1. triclinic HfZrTi2S8 in P1, triclinic: r²SCAN (remark: doubtful: it includes the strain energy of another functional's geometry) ΔH_mix relative to HfTiS4 (Pc) and ZrTiS4 (Pc) -0.033 meV atom⁻¹